DFT results

intermetallic W₂Cr₃Mo (Amm2) was studied in AM05 (remark: doubtful: it includes the strain energy of another functional's geometry), where its formation energy equals 0.09 eV/atom.
Within r2SCAN, Ca4ZnCd3Si4 (Imm2) is found to have a volume of 22.9 Å³/atom.
Ba₂SeH₂ (I4/mmm) was studied in r2SCAN, where its volume equals 24.3 Å³/atom.
CsRbLi₂Sn₂S₄ (Cm) was studied in HSE06 (remark: doubtful: it relaxed to a cell whose proportions differ from the given one's by over 8%), where its volume equals 29.6 Å³/atom.
Within PBEsol, lanthanum hafnium niobium oxide (LaHfNbO₆) (P3̄1c) (+1% biaxial strain in the (0001) plane) is found to have a volume of 14.2 Å³/atom.
GaAl₂BAs₄ (P3m1) was studied in TPSS (remark: doubtful: the gap is so narrow that the bands may be crossed or inverted), where its calculated smallest direct gap equals 0.092 eV.
Within PBEsol, intermetallic Zr₃Rh₆Fe₂Co (C2/m) (remark: not the ground state) is found to have a net magnetic moment of 0.41 μB/atom.
Within RPA@r2SCAN, YAsO₃ (R3m) is found to have a formation energy of -2.64 eV/atom.
Within CAM-B3LYP, Hg₃SSe₂ (C2/c) (remark: doubtful: it relaxed to a cell whose proportions differ from the given one's by over 8%) is found to have a volume of 33.3 Å³/atom.
Experiment gives unstrained ZnSe (wurtzite, P63mc) a band gap of 2.83 eV (300 K). wurtzite ZnSe (P63mc) (+3% uniaxial strain along [1-100]) was studied in LDA, where its calculated smallest direct gap equals 0.970 eV.
ordered Sr₀.₅Ca₀.₅N₂ (C2) (-1% uniaxial strain along [010]) was studied in PBEsol, where its calculated band gap equals 0.00 eV.
intermetallic HfAu (P4/nmm) was studied in r2SCAN, where its formation energy equals -0.58 eV/atom.